crystal	symmetry	case	method	remark	result
AgBaCuO4Sr	Pmmm	strained +3.6% in shear between [100] and [001]	PBEsol+DMFT	-	largest lasting moment of a d shell in the paramagnet 0.016 μB; largest instantaneous moment of a d shell 0.392 μB; mass enhancement of the quasiparticles 1.004
AgCuGa4Ni6	I4/mmm	(100)-plane biaxial strain: +1%	PET-MAD-S 1.6 (machine-learned potential)	-	energy relative to the unstrained cell 2.000 meV/atom; mean in-plane stress, positive in tension 2.613 GPa
AlBCu4Ga2S8	C2	(001)-plane biaxial strain: -1%	r²SCAN	-	energy relative to the unstrained cell 2.072 meV/atom; mean in-plane stress, positive in tension -1.802 GPa
Br4Cl2RuTl2	C2/m	(010)-plane biaxial strain: -2.25%	r²SCAN	-	lattice constant a 11.69 Å; lattice constant b 7.611 Å; lattice constant c 7.378 Å; density 5.825 g/cm³; mean distance to the nearest neighbour 2.620 Å; shortest distance from Ru to its first shell of neighbours 2.290 Å
C4H7I2NSe2	Cc	cell parameters taken from C4H7I2NS2	r²SCAN	-	calculated band gap 2.40 eV
Ca3PbSe4	I4/mmm	-	HSE06	-	density 4.911 g/cm³; mean distance to the nearest neighbour 2.986 Å; lattice constant a 6.018 Å; lattice constant c 24.02 Å
W2CrMn3	R-3m	-	r²SCAN	doubtful	bulk modulus 187 GPa
FeSi	P21/c	-	PBEsol+SOC	-	density of states within about 0.2 eV of the Fermi level 0.830 states/eV per atom; largest spin moment on one atom 0.859 μB; largest orbital moment on one atom, in size 0.026 μB
C14H14N4O6	P-1	at 0.5 GPa	rVV10	-	electron effective mass 3.85 electron masses
Ru2TaTi2V2Zr	P-4m2	-	MS-PBEl	-	density of states within about 0.4 eV of the Fermi level 0.793 states/eV per atom; largest spin moment on one atom 1.842 μB
Au15Pt	P-6m2	-	r²SCAN	-	lattice constant a 5.744 Å; lattice constant c 9.754 Å; density 18.77 g/cm³; mean distance to the nearest neighbour 2.863 Å
InLaMgSe2Te	Pm	-	SOGGA	-	calculated band gap 1.41 eV